DFT results

[HSE06] Fr2TeCl6 (Fm-3m): E_f = -1.33 eV per atom
[r2SCAN] rock-salt cerium monoxide (110) surface, 12.2 Å thick layer: E_surf = 1.69 J/m2
[HSE06] rock-salt SnSe (Fm-3m), Co substituting for Sn, 6.25% Co: maximum local spin moment = 2.523 μ_B
[HSE06] Hf2PdSi2 (hafnium palladium silicide) (C2/m), (100) slab, 4.5 Å thick layer (remark: doubtful: it includes the strain energy of another functional's geometry): E_surf = 2.24 J/m2
[PET-OMat-S (machine-learned potential)] ScRuFe2C (scandium ruthenium iron carbide) (P4/mmm), neutral vacancy on the iron sublattice, relative to the pure elements, supercell of 30 atoms: E_form = 1.24 eV
[r2SCAN+SOC] TaNb2SiC4 (P3m1), B substituting for C (next to 3 Nb and 1 Si), 1 in 16 (remark: doubtful: it includes the strain energy of another functional's geometry): substitution energy = 0.72 eV
[r2SCAN+SOC] Sr4RuGaO8 (strontium ruthenium gallium oxide) (Cmmm), sodium at the strontium position (site 2 of 2), Na doping level: 25% (remark: not the ground state): total spin moment ms of the cell = 1.992 μ_B, maximum local spin moment = 1.446 μ_B, maximum absolute site-resolved orbital moment m_orb = 0.128 μ_B
[PBEsol] intermetallic Sr4Au3Bi (I4/mmm), neutral vacancy on the gold sublattice (8-fold site), simulation box of 32 atoms: DOS within ~0.4 eV of EF = 0.520 states/eV per atom
[PBEsol] NbMo2CrN4 (niobium molybdenum chromium nitride) (P3m1), vanadium at the niobium position, 1 in every 4 substituted: DOS within ~0.4 eV of EF = 0.513 states/eV per atom
[r2SCAN+rVV10] Sr2CoCuP2 (strontium cobalt copper phosphide) (P-6m2), neutral vacancy on the strontium sublattice, simulation box of 24 atoms: DOS within ~0.4 eV of EF = 0.287 states/eV per atom, spin polarisation in the vicinity of the Fermi level = -16.45 %, maximum local spin moment = 1.681 μ_B
[PBEsol] CsHg2GaSe4 (I222): direction-averaged hole mass mh (harmonic mean) = 1.261 m_0, Hill-averaged shear modulus GH = 8.97 GPa, VRH Young's modulus = 22.82 GPa, Poisson's ratio (Voigt–Reuss–Hill average) = 0.272, longitudinal acoustic velocity (polycrystalline average) = 2.170 km s⁻¹
[DD-r2SCANH] Cs4KCuO2Se (P4/mmm), neutral antisite copper on the selenium sublattice, simulation box of 36 atoms (remark: doubtful): total spin moment ms of the cell = 1 μ_B